{"compound": "Li2HgFeF7", "space_group": "Imma", "method": "PBE+U", "largest on-site spin moment [μB]": 4.430}
{"compound": "tetragonal Mn₂NiGaN", "space_group": "P4/mmm", "method": "DFT-r2SCAN", "N(E) within ~0.2 eV of E_F [states/eV per atom]": 0.635, "spin polarization near the Fermi level [%]": -16.97, "largest on-site spin moment [μB]": 2.837}